Simulation summary

With derived from HSE06, and from the study of self-trapping (r2SCAN+rVV10, with the carrier's self-interaction removed), with any spin-orbit correction, we obtain for rhombohedral Ta2Mo2O11 [R-3m, rhombohedral] a computed bandgap with any SOC correction, minus the depth of the electron polaron level of 2.63 eV.

Calculations on monoclinic Sr2CeZrO6 [P2_1/c, monoclinic] with derived from HSE06, and from the study of self-trapping (r2SCAN, with the carrier's self-interaction removed), with any spin-orbit correction yield a computed bandgap with any SOC correction, minus the depth of the electron polaron level of 2.62 eV.

With derived from HSE06, and from the study of self-trapping (r2SCAN, with the carrier's self-interaction removed), with any spin-orbit correction, we obtain for trigonal Sr5Ta4O15 [P-3m1, trigonal] a computed bandgap with any SOC correction, minus the depth of the electron polaron level of 3.41 eV.

Calculations on monoclinic La2TeO6 [P2_1, monoclinic] with derived from HSE06, and from the study of self-trapping (r2SCAN, with the carrier's self-interaction removed), with any spin-orbit correction yield a computed bandgap with any SOC correction, minus the depth of the electron polaron level of 2.40 eV.

With derived from HSE06, and from the study of self-trapping (r2SCAN, with the carrier's self-interaction removed), with any spin-orbit correction, we obtain for monoclinic KTaMoO6 [P2, monoclinic] a computed bandgap with any SOC correction, minus the depth of the electron polaron level of 2.01 eV.